Calculated properties

crystal, space group, system, theory, remark, result, expt.
PtRh2O4, Fmmm, -, r2SCAN, -, net spin moment 0.00 μ_B/atom, -
TaFeSi, Pnma, -, r2SCAN, -, volume 13.6 Å³ per atom, -
Li2Mn2GaTe5, C2/m, -, r2SCAN, -, density 4.53 g/cm3; energy above the lowest-energy combination of other phases 132 meV per atom; cohesive energy E_c 2.96 eV per atom; N(E_F) 0.31 per eV per atom, -
HfTi3Ge, I4/mmm, -, r2SCAN, -, net spin moment 0.24 μ_B/atom, -
K2ZnI4 (potassium tetraiodozincate), P21, -, r2SCAN, -, net spin moment 0.00 μ_B/atom, -
MnBO3, C2/c, -, r2SCAN+U, -, enthalpy of formation -2.35 eV per atom, -
Al3CrO6, R-3c, substrate: sapphire(0001), r2SCAN+U, -, "lattice-mismatch strain for the best simple fit to an α-Al2O3(0001) substrate 1.3 %; epitaxial strain on sapphire(0001) (best symmetry-preserving lattice match) 1.3 %; lattice-mismatch strain for the best simple, symmetry-conserving fit to an α-Al2O3(0001) substrate 1.3 %; minimum coincidence cell area A_min on sapphire(0001) for strain up to 2% 78 Å²", -
SrZnBr4, P-421c, -, r2SCAN+rVV10, -, density 4.35 g/cm3; cohesive energy E_c 3.28 eV per atom, -
KLi2Bi, Fm-3m, -, r2SCAN with spin-orbit coupling, -, split-off energy Δ_0 at the VBM in r²SCAN 1.91 eV; VB-edge spin splitting Δ_v from r2SCAN 0.000 meV; r2SCAN Rashba coefficient α_R at the valence band maximum 0.00 eV Å; r2SCAN spin splitting at the conduction band minimum 0.000 meV; r²SCAN conduction-band-edge Rashba constant 0.00 eV Å, -
ottemannite Sn2S3, Pnma, "gap: HSE06, wavelength: 589, thickness: 500", r2SCAN+rVV10 with independent particles and HSE06's gap, -, spread of the absorption onset energy E_onset between polarisations 0.34 eV; absorption coefficient at 589 nm 2.54 per μm; theoretical maximum solar cell efficiency for a film 500 nm thick 25.3 %; independent-particle electronic dielectric constant 8.66, -
Tl2HfBr6, P4/mnc, -, rev-vdW-DF2, -, density 6.18 g/cm3; energy above the lowest-energy combination of other phases -60 meV per atom, -
LuAgAu2O4, P-1, -, vdW-DF3-opt2, -, net spin moment 0.00 μ_B/atom, -
NaOsO3, Im-3, -, r2SCAN, -, enthalpy of formation -1.43 eV per atom, -
Sr2MgUO6, P21/c, -, r2SCAN, -, density 6.42 g/cm3; energy above the lowest-energy combination of other phases 9 meV per atom; cohesive energy E_c 6.09 eV per atom, -
KAlH4, Cmcm, -, r2SCAN, -, enthalpy of formation -0.26 eV per atom, "KAlH4 (Pnma): formation enthalpy = -183.7 kJ/mol, or -0.3173 eV/atom (single crystal, 298 K)"
tetragonal bismuth chloride oxide, P4/nmm, -, r2SCAN, -, density 7.53 g/cm3; cohesive energy E_c 3.56 eV per atom, density = 7.72 g/cm³ (288 K)
Cs3W2F9, R3m, -, r2SCAN+U, -, volume 19.7 Å³ per atom, -
Ba2LaSbO6, R-3, -, HSE06, -, enthalpy of formation -2.67 eV per atom, -
Ba3Y2Fe3O12, P1, -, r2SCAN+U, -, largest atomic magnetic moment 3.89 μ_B; J_s 0.00 T; E(lowest non-FM order) − E(FM) -12 meV per magnetic atom, -
Sr(ClO4)2, Fddd, -, r2SCAN, -, density 3.41 g/cm3; energy above the lowest-energy combination of other phases 97 meV per atom; cohesive energy E_c 3.17 eV per atom, Sr(ClO4)2 (phase not stated): density = 3 g/cm³ (298 K)
TlLuSe2, R-3m, -, PBE, -, density 7.81 g/cm3; energy above the lowest-energy combination of other phases -60 meV per atom; cohesive energy E_c 4.19 eV per atom, -
TlPbSbO3, P-1, -, r2SCAN+rVV10, -, density 8.23 g/cm3; cohesive energy E_c 4.03 eV per atom, -
CoSeBr, Pmmn, -, r2SCAN+rVV10, the magnetic order is undecided, net spin moment 0.01 μ_B/atom, -
Na2RuRh3B4, C2, -, r2SCAN, -, density 5.90 g/cm3; cohesive energy E_c 5.21 eV per atom; N(E_F) 0.27 per eV per atom, -